Calculations on SnMoS4 [Cm] (+4.5% biaxial strain in (100), no Poisson relaxation) with r2SCAN+rVV10 yield a near-Fermi-level density of states (DOS, window half-width ≈ 0.2 eV) of 0.283 states/eV per atom, a total energy per atom referenced to zero strain of 38.29 meV per atom and an avg. in-plane stress (+ = tension) of 5.689 GPa.
Calculations on Rh2CuAl [P4/mmm] with AM05 yield a near-Fermi-level density of states (DOS, window half-width ≈ 0.2 eV) of 1.001 states/eV per atom and a mean Fermi speed of 2.826 10⁵ m/s.
Calculations on CdPtNiPb [F-43m] with DFT-HSE06 yield a near-Fermi-level density of states (DOS, window half-width ≈ 0.2 eV) of 0.364 states/eV per atom and a mean Fermi speed of 8.247 10⁵ m/s.
Calculations on vanadium digermanide (VGe2) [I4/mmm] with DFT-PBEsol yield a near-Fermi-level density of states (DOS, window half-width ≈ 0.2 eV) of 0.426 states/eV per atom, a mean Fermi speed of 4.833 10⁵ m/s, a modulus of rigidity (Hill average) of 113.7 GPa, an E_Hill of 271.2 GPa, an elastic stiffness constant C11 of 232.4 GPa and an elastic stiffness constant C12 of 127.1 GPa.
Calculations on Ru2GaAl [P4/mmm] with DFT-HSE06 yield a near-Fermi-level density of states (DOS, window half-width ≈ 0.2 eV) of 0.675 states/eV per atom and a mean Fermi speed of 5.227 10⁵ m/s.
With LDA (VWN), we obtain for CaLaCu4 [Imm2] a near-Fermi-level density of states (DOS, window half-width ≈ 0.2 eV) of 0.564 states/eV per atom.
Calculations on MoV3C4 [Pmm2] with DFT-r2SCAN yield a near-Fermi-level density of states (DOS, window half-width ≈ 0.2 eV) of 0.688 states/eV per atom.
With DFT-HSE06, we obtain for ZrPdCuSn [F-43m] a near-Fermi-level density of states (DOS, window half-width ≈ 0.2 eV) of 0.298 states/eV per atom and a mean Fermi speed of 7.724 10⁵ m/s.
Calculations on TaTi2SiC4 [P3m1] (-0.8% strain applied along the [0001] axis) with DFT-HSE06 yield a near-Fermi-level density of states (DOS, window half-width ≈ 0.2 eV) of 0.198 states/eV per atom, a total energy per atom referenced to zero strain of 0.567 meV per atom and a uniaxial stress (+ tensile, − compressive) of -1.809 GPa.
Calculations on Cu2OSe [I-42d] with DFT (LDA) yield a near-Fermi-level density of states (DOS, window half-width ≈ 0.2 eV) of 0.881 states/eV per atom.
Calculations on BaNi2P2 [I4/mmm] (at 3 GPa) with optPBE-vdW yield a near-Fermi-level density of states (DOS, window half-width ≈ 0.2 eV) of 0.746 states/eV per atom.
Calculations on VTa5Pt2 [P-4m2] with PBEsol+SOC yield a near-Fermi-level density of states (DOS, window half-width ≈ 0.2 eV) of 1.128 states/eV per atom, a maximum spin magnetic moment on a single atom of 0.451 μ_B and a largest single-atom μ_orb (magnitude) of 0.019 μ_B.